Crystal & Symmetry & Case & Theory & Remark & Result \\
\hline
ZnAg$_{3}$ & #194 & - & PET-OMAD-S (machine-learned potential) & - & volume 15.9 Å³/atom \\
Ge$_{2}$Bi$_{2}$Se$_{5}$ & #164 & two-dimensional crystal, N = 2 layers & rev-vdW-DF2 & - & ionization energy 5.47 eV \\
NbWMo$_{2}$ & #35 & neutral vacant Mo site (8-fold site), 36-atom cell, chemical potentials of the pure elements & MACE-MPA-0 (machine-learned potential) & - & formation energy 3.43 eV \\
ScSe & - & (001)-oriented film, thickness of about 8 Å, with substitution of the outermost Sc by Pb & PBEsol & - & work function 3.22 eV \\
ordered CdSe$_{0.5}$S$_{0.5}$ & #31 & - & HSE06@PBE & - & calculated band gap 1.52 eV \\
CdHgZnTe3 & Imm2 & - & Stillinger-Weber (force field) & without LO-TO splitting & highest zone-center phonon frequency 258 cm-1 \\
LiBSiO4 & I-4 & Ni substituting for B, 1 in 5 & PBE0 & - & calculated gap between filled and empty levels 4.387 eV; net spin moment of the cell 3 μB; largest spin moment on one atom 2.068 μB \\
Ti$_{3}$SnO$_{8}$ & #156 & - & PBEsol & doubtful: the cell and its end members may not have kept one structure & energy of mixing from TiO2 and SnO2 in the P63/mmc structure -15.03 meV/atom \\
beta-GaAlO$_{3}$ & - & - & PBE & doubtful: it includes the strain energy of another functional's geometry & formation energy -2.33 eV/atom \\
aurostibite (AuSb$_{2}$) & - & (001) surface, 13.3 Å slab & PBEsol & - & density of states within about 0.2 eV of the Fermi level 0.391 states/eV per atom \\
La$_{2}$Pt$_{3}$AuSi$_{4}$ & #38 & - & PBEsol & - & lattice constant a 6.115 Å; lattice constant b 6.147 Å; lattice constant c 9.896 Å; density 10.47 g/cm³; mean distance to the nearest neighbour 2.591 Å; mean distance from Si to its 4 nearest neighbours 2.435 Å \\
ordered Cs$_{0.5}$K$_{0.5}$YCdN$_{2}$ & #121 & - & PW91 & doubtful: the gap is so narrow that the bands may be inverted & hole mass (harmonic mean over directions) 1.847 m_e \\